Computed values

Compound, Space group, System, Theory, DOS within ~0.4 eV of EF [states/eV per atom]
hexagonal Al₃AgTa₂, "P6₃/mmc, hexagonal", -, HSE06, 0.186
orthorhombic C₂Sn₅Pb, "Pmm2, orthorhombic", -, OFR2, 0.374
orthorhombic InAu₂Mg₃, "Pmc2₁, orthorhombic", "neutral In vacancy, 24-atom supercell", HSE06, 0.290
cubic GaPtMo₆, "Pm3̄, cubic", "neutral Mo vacancy, 32-atom supercell", r2SCAN, 0.728
cubic Zn₆Ru, "Fm3̄m, cubic", -, SCAN+rVV10, 0.329
Nb2V2C3, R3m, "B substituting for C (site 1 of 3), 1 in 12", r²SCAN+SOC, 0.563
A15 PdV₃, "Pm3̄n, cubic", "Au substituting for Pd, substituted fraction x = 1/8", AM05, 1.372
trigonal Ir₃Sc₃Ge₂Si, "P31m, trigonal", "neutral Ge vacancy, 27-atom supercell", PBEsol, 0.473